formula & space group & functional & remark & ΔHf [eV/atom] \\
\hline
NaLuO2 (sodium lutetium oxide) & R-3m & r2SCAN+rVV10 & - & -3.12 \\
Pt5Sn intermetallic & C2/m & MACE-MPA-0 (machine-learned potential) & - & -0.22 \\
Nb4Mn4Ni4AlGa3 & P-43m & r2SCAN-L & doubtful: it includes the strain energy of another functional's geometry & -0.20 \\
AgAuSn intermetallic & F-43m & rVV10 & doubtful: it includes the strain energy of another functional's geometry & -0.04 \\
trigonal Na3InCl6 & P-31c & hybrid DFT (HSE06) & - & -1.68 \\
Ti4CrN4 (titanium chromium nitride) & I4/m & hybrid DFT (HSE06) & doubtful: it includes the strain energy of another functional's geometry & -1.53 \\
Ca3Ag6Sn4Si2 & C2/m & PET-MAD-S 1.6 (machine-learned potential) & - & -0.28 \\
MgScZrIr intermetallic & F-43m & r2SCAN+D3(BJ)-ATM & - & -0.56 \\
BaSr3Sb2O & I4mm & r2SCAN+D4 & doubtful: it includes the strain energy of another functional's geometry & -1.85 \\
BeV2O6 (beryllium vanadium oxide) & C2 & r2SCAN+D3(BJ) & doubtful: it includes the strain energy of another functional's geometry & -2.54 \\
Nb3Se12I & P4/mnc & DFT-PBEsol & - & -0.60 \\
Cs4Cu2SbBi & Amm2 & DFT (r2SCAN) & - & -0.37 \\
CuI2Br & P21/m & DFT (r2SCAN) & - & -0.36 \\
Sc6Te5 (scandium telluride) & C2/m & hybrid DFT (HSE06) & - & -1.06 \\
RbLiH2Cl4 & I222 & AM05 & - & -1.19 \\
Mn6CoNiP8 (manganese cobalt nickel phosphide) & Cm & MACE-MPA-0 (machine-learned potential) & - & -0.65 \\